Simulation summary

Ge2TeSe [No. 6]
functional: DFT-r2SCAN
density: 5.56 g/cc
energy relative to competing phases: 69 meV per atom
atomisation energy per atom: 3.22 eV atom⁻¹

SrV3O7 [Pmmn], (001) surface
functional: r2SCAN+U
ionisation energy: 3.25 eV

Tc-Ni compound Tc3Ni [No. 194]
functional: DFT-r2SCAN
incompressibility: 307 GPa

gadolinium ruthenium oxide (GdRuO4) [No. 15]
functional: DFT-r2SCAN
density: 7.27 g/cc
energy relative to competing phases: 52 meV per atom
atomisation energy per atom: 5.81 eV atom⁻¹